Calculated properties

Formula	Symmetry	Case	Functional	Remark	Result
orthorhombic Ca2Rh4AlSi3 (calcium rhodium aluminum silicide)	C222	-	r2SCAN	-	lattice constant a 5.800 Å; lattice constant b 5.802 Å; lattice constant c 9.998 Å
Cs2RuCl6	Fm-3m	(110) surface, 10.7 Å film	r2SCAN+D3(BJ)	-	largest spin moment on one atom 1.460 μB
Mg5ZnGe3O12	P1	-	r2SCAN	-	energy of formation -2.38 eV/atom
monoclinic Ru2GaB (ruthenium gallium boride)	P21/m	-	r2SCAN	-	density of states within about 0.4 eV of the Fermi level 0.388 states/eV per atom
monoclinic LaY3Te4O4	C2	-	SevenNet-0 (machine-learned potential)	-	highest zone-centre vibration of the computed cell 461.0 cm⁻¹; energy of mixing from LaTeO and YTeO in the Cmce structure 11.44 meV/atom
hexagonal intermetallic Ti3Co2Al3	P-62m	-	WC	doubtful: it includes the strain energy of another functional's geometry	energy of formation -0.49 eV/atom
orthorhombic RbKPtTe2 (rubidium potassium platinum telluride)	Imm2	-	PBEsol	-	volume 33.0 Å³/atom
monoclinic AgInSeTe	Cc	-	PBEsol	-	bulk modulus 49 GPa